Calculated properties

## IrTiSr2O6 [C2/m]
r2SCAN results
one-dimensional rms displacement of Sr atoms at 298 K: 0.085 angstrom
one-dimensional rms displacement of Ti atoms at 298 K: 0.061 angstrom
one-dimensional rms displacement of Ir atoms at 298 K: 0.049 angstrom
one-dimensional rms displacement of O atoms at 298 K: 0.092 angstrom

## TlIn3S5 [C2/m]
r2SCAN results
one-dimensional rms displacement of Tl atoms at 298 K: 0.203 angstrom
one-dimensional rms displacement of In atoms at 298 K: 0.135 angstrom
one-dimensional rms displacement of S atoms at 298 K: 0.124 angstrom

## Ga4InAgTe8 [C2]
r²SCAN+rVV10 results
one-dimensional rms displacement of Ag atoms at 298 K: 0.154 angstrom
one-dimensional rms displacement of In atoms at 298 K: 0.122 angstrom
one-dimensional rms displacement of Ga atoms at 298 K: 0.123 angstrom
one-dimensional rms displacement of Te atoms at 298 K: 0.120 angstrom

## ThCaK2Se4 [P2/m]
r²SCAN+rVV10 results
one-dimensional rms displacement of K atoms at 298 K: 0.130 angstrom
one-dimensional rms displacement of Ca atoms at 298 K: 0.105 angstrom
one-dimensional rms displacement of Th atoms at 298 K: 0.087 angstrom
one-dimensional rms displacement of Se atoms at 298 K: 0.101 angstrom

## YAgSeS [P21]
r2SCAN results
one-dimensional rms displacement of Ag atoms at 298 K: 0.152 angstrom
one-dimensional rms displacement of Y atoms at 298 K: 0.096 angstrom
one-dimensional rms displacement of Se atoms at 298 K: 0.099 angstrom
one-dimensional rms displacement of S atoms at 298 K: 0.100 angstrom

## AgYTe2 [P-42_1m]
r²SCAN+rVV10 results
one-dimensional rms displacement of Ag atoms at 298 K: 0.160 angstrom
one-dimensional rms displacement of Y atoms at 298 K: 0.108 angstrom
one-dimensional rms displacement of Te atoms at 298 K: 0.110 angstrom

## calcium tartrate [C222_1]
r2SCAN results
one-dimensional rms displacement of Ca atoms at 298 K: 0.097 angstrom
one-dimensional rms displacement of H atoms at 298 K: 0.159 angstrom
one-dimensional rms displacement of C atoms at 298 K: 0.099 angstrom
one-dimensional rms displacement of O atoms at 298 K: 0.122 angstrom

## K2BaCr2O8 [R-3m]
r2SCAN results
one-dimensional rms displacement of K atoms at 298 K: 0.130 angstrom
one-dimensional rms displacement of Ba atoms at 298 K: 0.178 angstrom
one-dimensional rms displacement of Cr atoms at 298 K: 0.103 angstrom
one-dimensional rms displacement of O atoms at 298 K: 0.158 angstrom

## BaCa(SeO4)2 [R-3]
r2SCAN results
one-dimensional rms displacement of Ba atoms at 298 K: 0.110 angstrom
one-dimensional rms displacement of Ca atoms at 298 K: 0.105 angstrom
one-dimensional rms displacement of Se atoms at 298 K: 0.094 angstrom
one-dimensional rms displacement of O atoms at 298 K: 0.126 angstrom

## Zr2CN [P4/mmm]
r2SCAN results
one-dimensional rms displacement of Zr atoms at 298 K: 0.053 angstrom
one-dimensional rms displacement of C atoms at 298 K: 0.060 angstrom
one-dimensional rms displacement of N atoms at 298 K: 0.062 angstrom

## cubic Y2O3 [Ia-3]
r2SCAN results
one-dimensional rms displacement of Y atoms at 298 K: 0.063 angstrom
one-dimensional rms displacement of O atoms at 298 K: 0.075 angstrom

## ScZn2SbO6 [R3]
r2SCAN results
one-dimensional rms displacement of Zn atoms at 298 K: 0.086 angstrom
one-dimensional rms displacement of Sc atoms at 298 K: 0.065 angstrom
one-dimensional rms displacement of Sb atoms at 298 K: 0.054 angstrom
one-dimensional rms displacement of O atoms at 298 K: 0.077 angstrom

## alpha-Mg3Bi2 [P-3m1]
r²SCAN+rVV10 results
one-dimensional rms displacement of Mg atoms at 298 K: 0.146 angstrom
one-dimensional rms displacement of Bi atoms at 298 K: 0.122 angstrom

## CoMgSr3O6 [C2/c]
r²SCAN+U results
one-dimensional rms displacement of Sr atoms at 298 K: 0.071 angstrom
one-dimensional rms displacement of Mg atoms at 298 K: 0.074 angstrom
one-dimensional rms displacement of Co atoms at 298 K: 0.056 angstrom
one-dimensional rms displacement of O atoms at 298 K: 0.078 angstrom

## awaruite (Ni3Fe)
r2SCAN results
one-dimensional rms displacement of Fe atoms at 298 K: 0.062 angstrom
one-dimensional rms displacement of Ni atoms at 298 K: 0.062 angstrom

## WNb2Ba4O12 [R3m]
r2SCAN results
one-dimensional rms displacement of Ba atoms at 298 K: 0.084 angstrom
one-dimensional rms displacement of Nb atoms at 298 K: 0.062 angstrom
one-dimensional rms displacement of W atoms at 298 K: 0.065 angstrom
one-dimensional rms displacement of O atoms at 298 K: 0.093 angstrom

## α-boron oxide
r2SCAN results
one-dimensional rms displacement of B atoms at 298 K: 0.081 angstrom
one-dimensional rms displacement of O atoms at 298 K: 0.090 angstrom

## osmium ditelluride [Pa-3]
r2SCAN results
one-dimensional rms displacement of Os atoms at 298 K: 0.052 angstrom
one-dimensional rms displacement of Te atoms at 298 K: 0.057 angstrom

## InCuBaF7 [C2/c]
r2SCAN results
one-dimensional rms displacement of Ba atoms at 298 K: 0.106 angstrom
one-dimensional rms displacement of Cu atoms at 298 K: 0.100 angstrom
one-dimensional rms displacement of In atoms at 298 K: 0.093 angstrom
one-dimensional rms displacement of F atoms at 298 K: 0.130 angstrom

## cubic terbium(III) oxide
r2SCAN results
one-dimensional rms displacement of Tb atoms at 298 K: 0.062 angstrom
one-dimensional rms displacement of O atoms at 298 K: 0.075 angstrom

## LaLiS2 [P2_1/c]
r2SCAN results
one-dimensional rms displacement of Li atoms at 298 K: 0.151 angstrom
one-dimensional rms displacement of La atoms at 298 K: 0.086 angstrom
one-dimensional rms displacement of S atoms at 298 K: 0.095 angstrom

## PtNa2O3 [Fddd]
r2SCAN results
one-dimensional rms displacement of Na atoms at 298 K: 0.091 angstrom
one-dimensional rms displacement of Pt atoms at 298 K: 0.054 angstrom
one-dimensional rms displacement of O atoms at 298 K: 0.073 angstrom

## Sr3BaSb2O [I4mm]
r²SCAN+rVV10 results
one-dimensional rms displacement of Ba atoms at 298 K: 0.110 angstrom
one-dimensional rms displacement of Sr atoms at 298 K: 0.103 angstrom
one-dimensional rms displacement of Sb atoms at 298 K: 0.098 angstrom
one-dimensional rms displacement of O atoms at 298 K: 0.106 angstrom

## NbMnLaBaO6 [P1]
r²SCAN+U results
one-dimensional rms displacement of Ba atoms at 298 K: 0.079 angstrom
one-dimensional rms displacement of La atoms at 298 K: 0.086 angstrom
one-dimensional rms displacement of Mn atoms at 298 K: 0.075 angstrom
one-dimensional rms displacement of Nb atoms at 298 K: 0.063 angstrom
one-dimensional rms displacement of O atoms at 298 K: 0.096 angstrom

## ZnCaBaSb2 [Cmc2_1]
r²SCAN+rVV10 results
one-dimensional rms displacement of Ba atoms at 298 K: 0.116 angstrom
one-dimensional rms displacement of Ca atoms at 298 K: 0.106 angstrom
one-dimensional rms displacement of Zn atoms at 298 K: 0.118 angstrom
one-dimensional rms displacement of Sb atoms at 298 K: 0.098 angstrom

## Suzuki-type MgLi6Br8 [Fm-3m]
r2SCAN results
one-dimensional rms displacement of Li atoms at 298 K: 0.189 angstrom
one-dimensional rms displacement of Mg atoms at 298 K: 0.127 angstrom
one-dimensional rms displacement of Br atoms at 298 K: 0.127 angstrom

## gallium dichloride [Pnna]
r²SCAN+rVV10 results
one-dimensional rms displacement of Ga atoms at 298 K: 0.196 angstrom
one-dimensional rms displacement of Cl atoms at 298 K: 0.187 angstrom

## Al5Co6Mn [Cmmm]
r2SCAN results
one-dimensional rms displacement of Mn atoms at 298 K: 0.058 angstrom
one-dimensional rms displacement of Co atoms at 298 K: 0.060 angstrom
one-dimensional rms displacement of Al atoms at 298 K: 0.063 angstrom

## ZnSrBaP2 [Cmc2_1]
r²SCAN+rVV10 results
one-dimensional rms displacement of Ba atoms at 298 K: 0.107 angstrom
one-dimensional rms displacement of Sr atoms at 298 K: 0.095 angstrom
one-dimensional rms displacement of Zn atoms at 298 K: 0.115 angstrom
one-dimensional rms displacement of P atoms at 298 K: 0.094 angstrom

## InYSeS [R3m]
r²SCAN+rVV10 results
one-dimensional rms displacement of Y atoms at 298 K: 0.110 angstrom
one-dimensional rms displacement of In atoms at 298 K: 0.186 angstrom
one-dimensional rms displacement of Se atoms at 298 K: 0.112 angstrom
one-dimensional rms displacement of S atoms at 298 K: 0.111 angstrom

## WMo3 [P2/m]
r2SCAN results
one-dimensional rms displacement of W atoms at 298 K: 0.049 angstrom
one-dimensional rms displacement of Mo atoms at 298 K: 0.051 angstrom

## RhPtAgO4 [Imma]
r2SCAN results
one-dimensional rms displacement of Ag atoms at 298 K: 0.105 angstrom
one-dimensional rms displacement of Pt atoms at 298 K: 0.062 angstrom
one-dimensional rms displacement of Rh atoms at 298 K: 0.063 angstrom
one-dimensional rms displacement of O atoms at 298 K: 0.077 angstrom